Computed values

At the DFT-HSE06 level, Tl2H2I3Br (space group Fmm2) (+1% biaxial strain in the (001) plane) shows a longest H–neighbour distance in the first coordination sphere of 1.904 Å.
According to HSE06+D3, orthorhombic chlorogermane (GeH₃Cl) (space group #36) (at p = 3 GPa) has a longest H–neighbour distance in the first coordination sphere of 1.507 Å and a ΔV/V0 of -21.17 %.
At the r²SCAN+D3(BJ) level, monoclinic HSbS₂ (space group #12) ((010)-plane biaxial strain: +1.6%) shows a longest H–neighbour distance in the first coordination sphere of 1.351 Å and a strain component in the direction normal to (010) of -0.358 %.
At the HSE06+D3 level, monoclinic methane (CH₄) (space group #15) (at p = 6 GPa) shows a longest H–neighbour distance in the first coordination sphere of 1.083 Å and a ΔV/V0 of -33.92 %.
At the DFT-r2SCAN level, orthorhombic HfSeH₂ (space group #31) (uniaxial [100] strain of -1%) shows a longest H–neighbour distance in the first coordination sphere of 2.154 Å and a ⟨ε⊥⟩ of 0.166 %.
According to DFT-PBEsol, monoclinic KCuH₂ (space group #12) (uniaxial [001] strain of +3%) has a longest H–neighbour distance in the first coordination sphere of 1.699 Å and a ⟨ε⊥⟩ of -0.285 %.
At the HSE06+D3 level, orthorhombic SiH₃I (space group #31) (at p = 1.5 GPa) shows a longest H–neighbour distance in the first coordination sphere of 1.476 Å and a ΔV/V0 of -20.32 %.
At the DFT-HSE06 level, monoclinic ordered Cs₀.₅Rb₀.₅HS (space group #6) ((100)-plane biaxial strain: -0.75%) shows a longest H–neighbour distance in the first coordination sphere of 1.343 Å.
At the DFT-r2SCAN level, CaGaH5 (space group P21) (+1% biaxial strain in the (001) plane) shows a longest H–neighbour distance in the first coordination sphere of 2.568 Å and a strain component in the direction normal to (001) of -0.780 %.
According to r²SCAN+D3(BJ), triclinic C₅H₃ClN₂O₂ (space group #1) (at p = 2 GPa) has a longest H–neighbour distance in the first coordination sphere of 1.082 Å and a ΔV/V0 of -9.843 %.
At the DFT-HSE06 level, K2CaH3F (space group Immm) (+0.5% biaxial strain in the (001) plane) shows a longest H–neighbour distance in the first coordination sphere of 2.289 Å and a strain component in the direction normal to (001) of -0.273 %.
At the DFT-r2SCAN level, orthorhombic Na₃HF₂ (space group #71) shows a longest H–neighbour distance in the first coordination sphere of 2.354 Å.